Calculated properties

We ran HSE06 on Li substituting for Cd (LiCd) in Na$_{14}$Cd$_2$O$_9$ in P$\bar{3}$, #147 (remark: further charges may be stable) and found that its transition level ε(0/-) measured from the VBM is 1.08 eV and its transition level ε(0/-) measured down from the CBM is 1.80 eV.
When a Cs vacancy (VCs) in CsNaTe in P4/nmm, #129 is calculated with r2SCAN+rVV10 with HSE06 band edges (remark: further charges may be stable), the transition level ε(0/-) measured from the VBM is 0.55 eV and the transition level ε(0/-) measured down from the CBM is 2.35 eV.
When C substituting for Mg (CMg) in rock-salt MgO is calculated with DD-RSH-CAM (remark: further charges may be stable), the transition level ε(2-/3-) measured from the VBM is 8.00 eV, the transition level ε(2-/3-) measured down from the CBM is 0.57 eV, the transition level ε(3-/4-) measured from the VBM is 8.51 eV and the transition level ε(3-/4-) measured down from the CBM is 0.06 eV.
When O vacancy in BaCa2Si3O9 in P-1 (site 2i at 0.23 0.6 0.88) is calculated with r2SCAN with HSE06 band edges (remark: further charges may be stable), the transition level ε(2+/0) measured from the VBM is 2.55 eV, the transition level ε(2+/0) measured down from the CBM is 3.96 eV, the transition level ε(0/-) measured from the VBM is 6.23 eV and the transition level ε(0/-) measured down from the CBM is 0.28 eV.
We ran HSE06 on interstitial S in InAsS3 in Pnma (remark: further charges may be stable) and found that its transition level ε(4+/2+) measured from the VBM is 0.52 eV, its transition level ε(4+/2+) measured down from the CBM is 1.14 eV, its transition level ε(2+/0) measured from the VBM is 0.91 eV and its transition level ε(2+/0) measured down from the CBM is 0.75 eV.
We ran HSE06 on C on O's site next to In on Hf's site in monoclinic HfO2 in P21/c and found that its transition level ε(0/3-) measured from the VBM is 3.27 eV and its transition level ε(0/3-) measured down from the CBM is 2.41 eV.
When Mg on Cu's site in Cu2HgSnTe4 in I-42m is calculated with HSE06 (remark: further charges may be stable), the transition level ε(+/0) measured from the VBM is 0.39 eV and the transition level ε(+/0) measured down from the CBM is 0.00 eV.
We ran r2SCAN with HSE06 band edges on an As vacancy (VAs) in WZ AlAs (remark: further charges may be stable) and found that its transition level ε(-/2-) measured from the VBM is 1.97 eV, its transition level ε(-/2-) measured down from the CBM is 0.42 eV, its transition level ε(2-/3-) measured from the VBM is 2.01 eV and its transition level ε(2-/3-) measured down from the CBM is 0.38 eV.